DFT results

| crystal | symmetry | case | functional | remark | result |
|---|---|---|---|---|---|
| Sc3TiCu4 | P4/mmm | - | AM05 | - | net magnetic moment μ 0.11 μB per atom |
| ZnInAlSe2S2 | C2, monoclinic | - | PBEsol | - | formation energy -0.76 eV/atom |
| In3NAs2 | P3m1, trigonal | +3% uniaxial strain along [0001] | PBEsol | doubtful | intrinsic resistivity at 300 K 77.1 μΩ cm |
| Mg2SeTe | P3m1, trigonal | -1.5% biaxial strain in the (0001) plane | r2SCAN | - | a 4.325 angstrom; unit cell dimension c 7.226 angstrom; volumetric mass density 3.620 g/cm^3; average nearest-neighbor distance ⟨d_NN⟩ 2.620 angstrom; shortest bond length from Te to its first coordination sphere 2.729 angstrom; distance from tellurium to the furthest atom in its first coordination sphere 2.794 angstrom |
| ScSCl | P-6m2 | - | optPBE-vdW | - | volume 27.0 Å^3/atom |
| MgPt2In | Fm-3m, cubic | - | PBEsol | - | lowest optical phonon frequency at Γ (imaginary shown as negative) 81.18 cm^-1 |
| SnGe3RuP4 | P1, triclinic | - | LAK | - | CBM effective mass 0.26 m_0 |
| NaBaAgHfSe4 | I-4, tetragonal | - | r2SCAN | without LO-TO splitting | top zone-centre optical mode 234 cm^-1 |